Computed values

Ti2NbSi (041) (Cmcm, No. 63) was studied in DFT (r2SCAN), where its specific surface energy equals 2.41 J/m².
Within DFT (r2SCAN), Ga2Zr5N3 (01-12) (R-3m, No. 166) is found to have a specific surface energy of 1.58 J/m².